## C₅H₂AgN₅ (space group Pna2₁)
r²SCAN+rVV10 results
mean Bader charge (Ag): 0.65 e
mean Bader charge (C): 0.94 e
mean Bader charge (N): -1.26 e
mean Bader charge (H): 0.47 e

## Sc₄PtGe₃ (space group Pmm2)
r2SCAN results
nearest neighbours (Ge–Ge): 2.61 Å
nearest neighbours (Pt–Ge): 2.65 Å
nearest neighbours (Sc–Pt): 2.72 Å
nearest neighbours (Sc–Ge): 2.77 Å